First-principles data

Calculations on a molybdenum dopant on a germanium site (Mo_Ge) in FeGe2 (iron germanide) (I4/mcm, #140) (substituted fraction x = 1/16) with DFT (PBEsol) yield a density of states within about 0.4 eV of the Fermi level of 0.636 states/eV per atom, a spin polarisation near the Fermi level of -25.00 %, a net spin moment of the cell of 7.657 μB and a largest spin moment on one atom of 1.311 μB. With OFR2, we obtain for the Pt-Ag compound Pt13Ag3 (Amm2, #38) a density of states within about 0.4 eV of the Fermi level of 1.226 states/eV per atom. With r2SCAN meta-GGA, we obtain for the Sr-Pd-Au compound Sr8Pd5Au (I-4, #82) a density of states within about 0.4 eV of the Fermi level of 0.434 states/eV per atom. Calculations on a lithium dopant on a silver site (Li_Ag) in Y-Rh-Au-Ag compound YRhAuAg (Pmmm, #47) (substituted fraction x = 1/8) with HSE06 hybrid DFT (remark: doubtful) yield a density of states within about 0.4 eV of the Fermi level of 0.178 states/eV per atom. Calculations on a phosphorus dopant on a tellurium site (P_Te) (next to 2 Pt and 1 Sn) in SnPtS2Te2 (Imm2, #44) (substituted fraction x = 1/8) with DFT (PBEsol) yield a density of states within about 0.4 eV of the Fermi level of 0.258 states/eV per atom. Calculations on Sc substituting for Ta (next to 3 Au, 1 Ta and 12 V) in Ta3V8Au (P3m1) (11.1% Sc) with HSE12 yield a density of states within about 0.4 eV of the Fermi level of 0.554 states/eV per atom. Calculations on a platinum dopant on a nickel site (Pt_Ni) in W-Ni compound WNi3 (Pm-3n, #223) (x_Pt = 8.33%) with r²SCAN+rVV10 yield a density of states within about 0.4 eV of the Fermi level of 0.373 states/eV per atom. Calculations on TiNbNi2Si4 (titanium niobium nickel silicide) (P4mm, #99) with HSE06 hybrid DFT yield a density of states within about 0.4 eV of the Fermi level of 0.436 states/eV per atom.